First-principles data

a 4-atom Nb cluster on bare rutile TiO2(110), lowest form found, unreacted with the surface by rev-vdW-DF2 (remark: the same calculation in r2SCAN+rVV10 missed its lab check; rests on an intact structure that is metastable against reacting with the surface; the program warned about an electronic state; a cluster changed between flat and heaped in this method; depends on the slab's thickness) => cluster binding energy per atom with respect to atoms in vacuum (> 0 if bound) 6.12 eV
a 4-atom Ir cluster on bare monoclinic ZrO2(-111), lowest form found, unreacted with the surface by HSE06+D3(BJ)//r2SCAN+rVV10 (remark: the same calculation in r2SCAN+rVV10 missed its lab check) => cluster binding energy per atom with respect to atoms in vacuum (> 0 if bound) 4.58 eV
Sn2/Ir(111), lowest-energy structure found, unreacted with the surface by DFT-PBEsol (remark: the same calculation in r2SCAN+rVV10 missed its lab check; the program warned about an electronic state) => cluster binding energy per atom with respect to atoms in vacuum (> 0 if bound) 5.02 eV
Sn_2 on bare Ge(100)-p(2×2) featuring buckled surface dimers, no passivation, lowest-energy structure found, unreacted with the surface by rev-vdW-DF2 (remark: the same calculation in r2SCAN+rVV10 missed its lab check; the program warned about an electronic state) => cluster binding energy per atom with respect to atoms in vacuum (> 0 if bound) 3.36 eV
Sn_4/ML-WS2 (ML = monolayer), lowest-energy structure found, unreacted with the surface by rev-vdW-DF2 (remark: the same calculation in r2SCAN+rVV10 missed its lab check; the program warned about an electronic state; a cluster changed between flat and heaped in this method; the flat form isn't level) => cluster binding energy per atom with respect to atoms in vacuum (> 0 if bound) 2.51 eV